Compound	Symmetry	Theory	Bulk modulus K [GPa]
Sc2CuS	Cmcm, No. 63	r²SCAN+rVV10	102
Mg24HgZn7O32	Pm-3m, No. 221	DFT (r2SCAN)	170
HgAl2SiAs4	I2_12_12_1, No. 24	r²SCAN+rVV10	74
CoIrP	F-43m, No. 216	DFT (r2SCAN)	270
Ge2W8Se13S16	P-1	r²SCAN+rVV10	38
Sr2PaN3	C2/m	DFT (r2SCAN)	119
Hf5PdGe2	Cmcm, No. 63	DFT (r2SCAN)	139
CaSnSe2	Imma, No. 74	r²SCAN+rVV10	54